Calculated properties

compound & symmetry & theory & result \\
\hline
Mg$_{5}$InAl$_{2}$ & I4/mcm & r²SCAN & average Bader charge of Mg 1.39 e; average Bader charge of In -2.67 e; average Bader charge of Al -2.14 e \\
Mg$_{4}$Ru$_{2}$GeSi & P-6m2 & r²SCAN & average Bader charge of Mg 1.52 e; average Bader charge of Ru -2.54 e; average Bader charge of Ge -0.60 e; average Bader charge of Si -0.38 e \\
La$_{6}$IrTe$_{5}$ & C2/m & r2SCAN+rVV10 & average Bader charge of La 1.53 e; average Bader charge of Ir -2.43 e; average Bader charge of Te -1.35 e \\
Ti$_{2}$Cr$_{3}$Co & R-3m & r²SCAN & average Bader charge of Ti 1.27 e; average Bader charge of Cr -0.41 e; average Bader charge of Co -1.30 e \\
Er$_{2}$Zn(SO$_{4}$)$_{2}$(TeO$_{3}$)$_{2}$ & P-1 & r²SCAN & average Bader charge of Er 2.32 e; average Bader charge of Zn 1.41 e; average Bader charge of Te 2.41 e; average Bader charge of S 4.10 e; average Bader charge of O -1.36 e \\
InSbSe & Cm & r2SCAN+rVV10 & average Bader charge of In 0.87 e; average Bader charge of Sb -0.04 e; average Bader charge of Se -0.83 e \\
KVTeO$_{6}$ & P-31c & r²SCAN & average Bader charge of K 0.90 e; average Bader charge of V 2.37 e; average Bader charge of Te 3.41 e; average Bader charge of O -1.11 e \\
C$_{8}$H$_{8}$Cl$_{3}$N$_{3}$O$_{4}$S$_{2}$ & P-1 & r2SCAN+rVV10 & average Bader charge of C 0.17 e; average Bader charge of H 0.30 e; average Bader charge of O -1.39 e; average Bader charge of N -1.36 e; average Bader charge of S 3.23 e; average Bader charge of Cl -0.20 e \\
YAu6Al & C2/m & r²SCAN & average Bader charge of Y 1.85 e; average Bader charge of Au -0.61 e; average Bader charge of Al 1.80 e \\
V$_{7}$Ga$_{3}$ & C2/m & r²SCAN & average Bader charge of V 0.42 e; average Bader charge of Ga -0.99 e \\
Ca$_{2}$Pt$_{2}$P & C2/c & r²SCAN & average Bader charge of Ca 1.39 e; average Bader charge of Pt -1.09 e; average Bader charge of P -0.61 e \\
SmPtP & P-6m2 & r²SCAN & average Bader charge of Sm 1.75 e; average Bader charge of Pt -1.06 e; average Bader charge of P -0.69 e \\
Mg6Ni7Al16 & Fm-3m & r²SCAN & average Bader charge of Mg 1.53 e; average Bader charge of Ni -3.72 e; average Bader charge of Al 1.05 e \\
C10H15CaNO9P2 & P-1, No. 2 & r2SCAN+rVV10 & average Bader charge of Ca 1.68 e; average Bader charge of C 0.10 e; average Bader charge of P 3.69 e; average Bader charge of O -1.45 e; average Bader charge of N -1.03 e; average Bader charge of H 0.27 e \\
cobalt(III) phosphate & Cmcm & r2SCAN+U & average Bader charge of Co 1.84 e; average Bader charge of P 3.89 e; average Bader charge of O -1.43 e \\
Zr$_{8}$Sb & I4/mmm & r²SCAN & average Bader charge of Zr 0.21 e; average Bader charge of Sb -1.63 e \\
La$_{3}$MgC$_{4}$ & C2/m & r²SCAN & average Bader charge of La 1.32 e; average Bader charge of Mg 0.91 e; average Bader charge of C -1.22 e \\
β-YbAlB$_{4}$ & - & r²SCAN & average Bader charge of Yb 1.48 e; average Bader charge of Al 2.24 e; average Bader charge of B -0.93 e \\
BaRh2Cu & R-3m & r²SCAN & average Bader charge of Ba 1.26 e; average Bader charge of Rh -0.57 e; average Bader charge of Cu -0.11 e \\
Rb2LiCaBr5 & Cmc21 & r2SCAN+rVV10 & average Bader charge of Rb 0.84 e; average Bader charge of Li 0.90 e; average Bader charge of Ca 1.56 e; average Bader charge of Br -0.83 e \\
Sc$_{2}$HfNi$_{4}$Ge$_{4}$ & Immm & r²SCAN & average Bader charge of Sc 1.57 e; average Bader charge of Hf 1.63 e; average Bader charge of Ni -0.40 e; average Bader charge of Ge -0.80 e \\
AgMnVCl$_{6}$ & P-31c & r2SCAN+U & average Bader charge of Ag 0.68 e; average Bader charge of Mn 1.46 e; average Bader charge of V 1.79 e; average Bader charge of Cl -0.65 e \\
Pd$_{5}$AgZn$_{4}$ & P4/mmm & r²SCAN & average Bader charge of Pd -0.40 e; average Bader charge of Ag 0.09 e; average Bader charge of Zn 0.48 e \\
Ta$_{2}$NbAu$_{2}$ & I4/mmm & r²SCAN & average Bader charge of Ta 0.72 e; average Bader charge of Nb 0.28 e; average Bader charge of Au -0.86 e \\